formula, case, method, remark, "core-level Ir 4f7/2 binding energy (from the Fermi level, calibrated to one measured line) [eV]", core-level Ir 4f7/2 binding-energy shift (relative to the substrate's own line) [eV], initial-state part of the Ir 4f7/2 shift (relative to the substrate's own line) [eV], final-state (screening) part of the Ir 4f7/2 shift (relative to the substrate's own line) [eV]
clean (111) surface of iridium, "surface Ir atom (bonded to 9 Ir, and to C of the adsorbate; 0.1 Å above the adsorbate-free surface's top heavy atom) beside intact adsorbed acetylacetone (enol), adsorption density 0.98 nm⁻²", r2SCAN ΔSCF on r2SCAN+rVV10 geometries, "its lab check passed, but had no case like this", 60.38, -0.43, -0.54, 0.11